r2SCAN ΔSCF predicts that a Ga atom (with a share of the trapped electrons; neighbours O at 1.86, 1.88 and 1.88 Å; nearest metal In at 2.70 Å; 3.15 Å from the defect) at interstitial H (charge -1; as a hydroxyl; nearest metals In at 2.4 Å, In at 2.5 Å, Zn at 2.6 Å, Zn at 2.8 Å and Ga at 3.1 Å) in low-density a-InGaZnO₄ model with ρ = 5.24 g·cm⁻³ (remark: not checked against measurements; a learned potential made the glass; metals trap two of the electrons, and in HSE06 such forms are almost never as stable as charge +1; includes a lasting rearrangement of the glass; without the cell's charged background, about 0.2 eV higher per unit of positive charge) has a core-level Ga 2p binding-energy shift (relative to its element's mean in the defect-free film) of -0.73 eV.
r2SCAN ΔSCF predicts that a Ga atom (with a share of the trapped electrons; neighbours O at 1.86, 1.90 and 1.98 Å; nearest metal Ga at 2.40 Å; 2.73 Å from the defect) at interstitial H (charge -1; as a hydroxyl; nearest metals Ga at 2.5 Å, Ga at 2.5 Å, Ga at 2.6 Å, Ga at 2.7 Å and Ga at 2.7 Å) in amorphous Ga2O3 (remark: not checked against measurements; a learned potential made the glass; metals trap two of the electrons, and in HSE06 such forms are almost never as stable as charge +1; includes a lasting rearrangement of the glass; without the cell's charged background, about 0.2 eV higher per unit of positive charge) has a core-level Ga 2p binding-energy shift (relative to its element's mean in the defect-free film) of -0.39 eV.